{"compound": "a-HfO₂ with an OH site density of 6.7 sites/nm²", "system": "reaction Ge2H6 → GeH2(GeH3)* + H*, 1.19 nm² surface unit cell, gas-phase pressure of 10 Pa", "method": "transition-state theory on HSE06-D3(BJ)//r2SCAN+rVV10", "remark": "r2SCAN+rVV10 missed its lab check on sticking probabilities; one patch of a glass that a learned potential made; other bonds change too; with estimated vibrations", "log10 of the surface reaction rate constant relative to the adsorbed state, k in s⁻¹, T = 250 °C": -2.6}